At the RPBE level, keithconnite (Pd20Te7) (remark: +4.21 eV on another face) shows a *OOH adsorption energy ΔE from RPBE of 3.912 eV. According to DFT (r2SCAN), the (21-31) facet of Mg2PtCu3 (R-3m) has a vacuum work function of 3.87 eV. According to DFT (r2SCAN), Rh5Pt2 (I4/mmm) has a volume per atom of 14.2 Å3/atom. According to r2SCAN+rVV10, MgAl2Se4 (I-4) has a bulk modulus B0 of 40 GPa. According to hybrid DFT (HSE06), Cd2Si2Sb3P (C2) has a calculated band gap of 1.05 eV. According to r2SCAN+rVV10, MgCdO2 (R-3m) has a formation energy of -2.11 eV per atom. At the r2SCAN+rVV10 level, InSbTe3 (R3m) shows a calculated smallest valence-to-conduction band separation at the same k-point of 0.74 eV. According to DFT (r2SCAN), MnPd7As2 (I4/mmm) has a formation energy of -0.41 eV per atom. According to DFT (r2SCAN), LiInSiO4 olivine has a shear modulus of elasticity of 64 GPa and a Young's modulus E of 161 GPa. According to r2SCAN+U, Li4Cu3Mn3Sn2O16 (Cm) has a bulk modulus B0 of 153 GPa. According to DFT (r2SCAN), titanium diphosphide (Pnma) has a formation energy of -0.88 eV per atom. According to hybrid DFT (HSE06), BaSr3Bi2O (I4mm) has a calculated smallest valence-to-conduction band separation at the same k-point of 1.29 eV, a bandgap calculated with spin–orbit coupling (SOC) of 0.71 eV, a theoretical density of 5.97 g cm⁻³ and an E_compound − E_competing phases of -4 meV/atom.